Simulation summary

* Zn₃BeSeTe₃ [#38]: r2SCAN hole effective mass (harmonic mean over directions) 0.271 m_e
* Na3TaSe4 [I-42m], at 1.5 GPa: r2SCAN (remark: without LO-TO splitting) top zone-centre optical mode 283 cm-1
* MgCdO2 [R3m], at 2 GPa: SOGGA (remark: without LO-TO splitting) top zone-centre optical mode 574 cm-1
* CuRhMg₄ [#97], +4.5% shear strain between [110] and [001]: PET-OMat-S (machine-learned potential) frequency of the lowest Γ-point optical mode (negative values denote imaginary frequencies) 108.0 cm-1
* Sr2Pd2Ag [Immm], +0.75% shear strain between [010] and [100]: TPSS DOS within ~0.2 eV of E_F 0.337 states/eV per atom
* B₅N₃PAs [#44]: SG4 incompressibility 254 GPa
* Ga₄B₂PSb₅ [#156]: PBEsol ΔH_f 0.13 eV per atom
* Al₂NiAgTi₂ [#187]: r2SCAN mean atomic volume 15.1 A^3/atom
* SnTi₃ [#221], +1% uniaxial strain along [111]: vdW-DF-cx DOS within ~0.2 eV of E_F 1.479 states/eV per atom, ΔE vs. the undeformed cell 1.026 meV per atom, uniaxial stress σ (positive in tension) 2.162 GPa
* SrBa₂Cl₆ [#189]: r2SCAN+D3(BJ) frequency of the lowest Γ-point optical mode (negative values denote imaginary frequencies) 57.82 cm-1, average high-frequency dielectric constant 3.130, isotropically averaged refractive index n(λ → ∞) 1.769, optical birefringence (extraordinary minus ordinary) -0.028
* Mg₄S₂SeTe [#160]: PBEsol ΔH_f -1.18 eV per atom
* VMo₂N₃ [#38]: SevenNet-0 (machine-learned potential) (remark: without LO-TO splitting) top zone-centre optical mode 542 cm-1
* Ba2La2AsP [Imma]: HSE06 calculated band gap 0.00 eV
* Ga₂InSe₂ [#160]: HSE06 ΔH_f -0.35 eV per atom
* MgInP [P3m1]: r2SCAN mean atomic volume 22.5 A^3/atom
* MgCd2Zn2S5 [Imm2]: PET-OMat-S (machine-learned potential) frequency of the lowest Γ-point optical mode (negative values denote imaginary frequencies) 44.09 cm-1
* Zn₄Mg₃S₇ [#160]: r2SCAN ΔH_f -1.27 eV per atom
* Zn₄Au₄CdMgBa₂ [#12]: HSE06 DOS within ~0.4 eV of E_F 0.380 states/eV per atom
* InLi₂Ca [#225]: r2SCAN-L calculated band gap 0.00 eV
* GaHf₂B₆ [#191]: PBEsol (remark: without LO-TO splitting) top zone-centre optical mode 872 cm-1
* Rb₄HClBr₂ [#10]: HSE06 calculated E_g^dir 4.685 eV
* SiIn [#38]: HSE06 (remark: doubtful: it relaxed to a cell whose proportions differ from the given one's by over 8%) DOS within ~0.2 eV of E_F 0.270 states/eV per atom
* ZrAg₂Cs₂S₄ [#21]: PBEsol average high-frequency dielectric constant 5.004, isotropically averaged refractive index n(λ → ∞) 2.237
* ZrAg₃NaSe₄ [#215], +2% biaxial strain in the (111) plane, other dimensions held: r2SCAN (remark: without LO-TO splitting) top zone-centre optical mode 265 cm-1